DFT results

| formula | space group | case | functional | remark | isotropic ²⁷Al hyperfine coupling a [MHz] | axial ²⁷Al hyperfine coupling b (A∥ = a + 2b) [MHz] |
|---|---|---|---|---|---|---|
| wurtzite AlN | P63mc | Mg on Al's site next to a vacancy of Al, charge 0, spin 1, about Cs symmetry, nucleus: Al with 4 N at 1.87 to 1.88 Å, 5.11 Å from the atom with the most spin, mean of 2 alike | PBEsol on HSE06 geometries | the ground state is unsure; may be spin-contaminated; the isotropic part lacks core polarization | -12.2 | 0.56 |